First-principles data

Crystal & Space group & Case & Theory & Result & expt. \\
\hline
TaNbW2 & P2/m & neutral V_Nb center, calculated in a cell of 32 atoms & DFT-r2SCAN & density of states within about 0.4 eV of the Fermi level 0.683 states/eV per atom & - \\
CaHgF4(100) surface & Cmmm & 10.9 Å thick layer & HSE06@PBE & electron affinity 5.52 eV & - \\
cinnabar-type HgTe(10-10) surface & - & 10.9 Å thick layer & DFT-PBE & ionization potential 5.13 eV & HgTe (F-43m): ionisation energy 5.5 eV (photoelectric threshold) \\
WMo2CrN4 & P3m1 & neutral V_Cr center, 32-atom simulation cell, with respect to the elemental phases & MACE-MPA-0 (machine-learned potential) & defect formation energy 0.96 eV & - \\